| Compound | Case | Functional | Remark | Stable charge state for EF from EV to EC in InAs [e] |
|---|---|---|---|---|
| As vacancy near the Al2O3/In-terminated InAs(001) interface | d = 5.1 Å from interface 1 on the InAs side, upper InAs (001) face with cation termination contacting Al2O3, 4×In coordination | r2SCAN | one site in one model; shallow levels aren't counted | 1 |
| As_In near the HfO2/In-terminated InAs(001) interface | 3.5 Å into the InAs from interface 2, the lower cation-terminated (001) face of InAs against HfO2, at a site bonded to 4 As | r2SCAN | one site in one model; shallow levels aren't counted | 2 |